compound & case & functional & remark & result \\
\hline
interstitial O near the SiO$_2$/Si(111) interface & host a-SiO$_2$, depth from interface 2: 5.6 Å, bonded neighbors: 2 Si at q = 0, 2 Si at q = -2 & DFT-HSE06 & one site in one model; one charge is only metastable; the defect moves or rebonds away from this site; its depth differs with its charge; this method missed its lab check; includes rebonding & ΔQ (-1/-2) 15.7 amu^½ Å \\
V-doped Σ3 (112)[1-10] symmetric tilt grain boundary of fcc Cu & solute on the Cu site 2.0 Å away from the interface plane, boundary area of 0.63 nm² per solute atom & DFT-r2SCAN & this method missed its lab check & energy change on moving the solute from a substitutional site in bulk Cu to the segregation site 0.08 eV \\